DFT results

low-temperature orthorhombic lanthanum copper oxide, Ag$_\text{Cu}$ defect, 1/4 substitution by r2SCAN+SOC (remark: doubtful: it includes the strain energy of another functional's geometry) => substitutional energy 2.12 eV